Simulation summary

## Si, calcium interstitial (Ca_{i}), charge +1, spin 1/2, about C3v symmetry, nucleus: Si with 4 Si at 2.34 to 2.49 Å and 1 Ca at 2.81 Å, 2.81 Å from the atom with the most spin, mean of 3 alike
PBEsol on HSE06 geometries results
remark: probably depends on the cell's size
∫(ρ↑ − ρ↓) dV over the atom's Voronoi cell: 0.020 electrons

## β-SiC, oxygen-vacancy pair (O_{C}–V_{Si}), 3C polytype, charge -1, spin 1/2, about Cs symmetry, nucleus: Si with 4 C at 1.83 to 1.91 Å, 1.83 Å from the atom with the most spin, mean of 2 alike
DD-PBE0 on HSE06 geometries results
∫(ρ↑ − ρ↓) dV over the atom's Voronoi cell: 0.011 electrons

## quartz (SiO2) in P3221, carbon-nitrogen pair (C_{O}–N_{O}), charge 0, spin 1/2, about C1 symmetry, nucleus: Si with 3 O at 1.61 to 1.63 Å and 1 N at 1.76 Å, 2.94 Å from the atom with the most spin
DD-PBE0 on HSE06 geometries results
∫(ρ↑ − ρ↓) dV over the atom's Voronoi cell: 0.014 electrons

## monoclinic HfO2 in P21/c, Ni on Hf's site, charge +1, spin 1/2, about C1 symmetry, nucleus: Hf with 7 O at 2.04 to 2.37 Å, 2.37 Å from the atom with the most spin
PBEsol on HSE06 geometries results
remark: a lower, rearranged state exists; the ground state is unsure
∫(ρ↑ − ρ↓) dV over the atom's Voronoi cell: -0.008 electrons